Calculated properties

r2SCAN+rVV10 predicts that the (1 0 0) surface of WCs2S4 (Pnma, no. 62) (top layer CsS, then CsS2, from the bulk band edges) has an electron affinity of 2.91 eV.
HSE gives the (101) surface of BaMnSbF (P4/nmm) (ending in Ba over MnF, from the bulk band edges) an electron affinity of 1.33 eV.
r2SCAN+rVV10 predicts that the (101) surface of SnTe (Pnma) (ending in Sn over Sn, from the bulk band edges) has an electron affinity of 4.13 eV. Measurements on SnTe (cubic, Fm-3m) find an electron affinity of 4.5 eV (298 K).
r²SCAN predicts that the (1 0 0) surface of CrBa2O5 (C2/m, no. 12) (top layer O, then Cr, from the bulk band edges) has an electron affinity of 4.43 eV.
HSE gives the (10-10) surface of BaSi4O9 (P321, no. 150) (top layer O, then SiO, from the bulk band edges) an electron affinity of 2.63 eV.
HSE predicts that the (1 1 1) surface of TiSr3O5 (I4/mcm, no. 140) (top layer half a layer of Sr2Ti2, then SrO3, from the bulk band edges) has an electron affinity of -1.04 eV.
r²SCAN predicts that the (10-11) surface of Al4Ga2O9 (P-3c1, no. 165) (top layer 3 O, then GaAl2, from the bulk band edges) has an electron affinity of 2.94 eV.
r2SCAN+rVV10 gives the (0 1 1) surface of C16H14FeN6S4 (P-1, no. 2) (top layer S, then C, H, HS, H, N, C, C2H, H, N and C4H, from the bulk band edges) an electron affinity of 3.87 eV.
HSE predicts that the (10-10) surface of langasite-type HfGa5La3O14 (top layer Ga, then O, from the bulk band edges) has an electron affinity of 3.14 eV.
HSE gives the (1 0 1) surface of CdBeSi2As4 (I-4, no. 82) (top layer As, then Be, from the bulk band edges) an electron affinity of 3.45 eV.
r²SCAN predicts that the (110) surface of CsTaB2O6 (Pmn21) (ending in O (out of BO2) over BO (out of BO2) and 2 O, from the bulk band edges) has an electron affinity of 2.07 eV.
HSE gives the (110) surface of CsHg5Cl11 (C2/m) (ending in Cl over HgCl, from the bulk band edges) an electron affinity of 4.13 eV.
r2SCAN+rVV10 predicts that the (1 1 -1) surface of ordered Mg0.5Cd0.5Te0.75Se0.25 (C2, no. 5) (top layer CdTe, then Te, from the bulk band edges) has an electron affinity of 4.13 eV.
r²SCAN gives the (10-10) surface of AlCoDy3S7 (P63, no. 173) (top layer S, then S and Dy, from the bulk band edges) (remark: 4f levels left out) an electron affinity of 5.10 eV.
HSE predicts that the (1 0 0) surface of HgAg2SiSe2S2 (C2, no. 5) (top layer half a layer of Ag, then Se, from the bulk band edges) has an electron affinity of 4.23 eV.
r2SCAN+U+rVV10 gives the (1 1 2) surface of Mn2Rb3Cl7 (I4/mmm, no. 139) (top layer Rb, then Cl and 2 Cl, from the bulk band edges) an electron affinity of 1.39 eV.
r2SCAN+U predicts that the (111) surface of Sr2CoSbO6 (C2/m) (ending in 2 O over O, from the bulk band edges) has an electron affinity of 4.95 eV.
HSE predicts that the (1 1 0) surface of Bi2Mg6PN (Fm-3m, no. 225) (top layer 2 Mg, then Mg2Bi2PN, from the bulk band edges) has an electron affinity of 3.00 eV.
r²SCAN predicts that the (1 0 2) surface of BeHg3S4 (I-42m, no. 121) (top layer S, then Hg3BeS2, from the bulk band edges) has an electron affinity of 5.18 eV.
r²SCAN predicts that the (1 1 -1) surface of ZnCaSi2O6 clinopyroxene (top layer Si, then 2 O, from the bulk band edges) has an electron affinity of 2.03 eV.
r²SCAN gives the (1 0 0) surface of La10S19 (P42/n, no. 86) (top layer S, then La2S2, from the bulk band edges) an electron affinity of 3.52 eV.
r²SCAN gives the (0001) surface of alpha-hexacelsian (Al2BaSi2O8) (top layer half a layer of Ba, then 3 O, from the bulk band edges) an electron affinity of -0.12 eV.
r2SCAN+rVV10 predicts that the (10-14) surface of CdNa4P2 (R-3m, no. 166) (top layer Na (out of NaP), then P (out of NaP) and Na, from the bulk band edges) has an electron affinity of 2.06 eV.
r²SCAN predicts that the (0 1 0) surface of Y2As4O9 (P-1, no. 2) (top layer YO, then AsO, from the bulk band edges) has an electron affinity of 2.34 eV.
r2SCAN+rVV10 gives the (1 3 0) surface of UAuRbSe3 (Cmcm, no. 63) (top layer Au, then Rb, from the bulk band edges) an electron affinity of 3.79 eV.
HSE predicts that the (0 1 0) surface of Ag2GeSeS2 (Cmc21, no. 36) (top layer Ag2Se, then Ge, from the bulk band edges) has an electron affinity of 4.70 eV.
HSE predicts that the (1 0 1) surface of SnCdCu2Te4 (I-42m, no. 121) (top layer half a layer of Cd, then Te, from the bulk band edges) has an electron affinity of 4.49 eV.
r²SCAN predicts that the (0 0 1) surface of BiAlB2O6 (C2, no. 5) (top layer half a layer of Bi, then O, from the bulk band edges) has an electron affinity of 1.06 eV.
r2SCAN+rVV10 gives the (1 1 0) surface of AlAgTeSe (I212121, no. 24) (top layer AgAlTe2, then Se, from the bulk band edges) an electron affinity of 4.14 eV.
HSE predicts that the (0 1 0) surface of Cu2Ag2TeO6 (C2/m, no. 12) (top layer AgCuO2, then TeO2, from the bulk band edges) has an electron affinity of 4.01 eV.
HSE gives the (1 1 1) surface of CaSr5O6 (C2/m, no. 12) (top layer Sr2O2, then SrCaO2, from the bulk band edges) an electron affinity of -0.25 eV.
HSE gives the (0001) surface of BaNi2As2O8 (R-3, no. 148) (top layer half a layer of Ba, then O, from the bulk band edges) an electron affinity of 1.04 eV.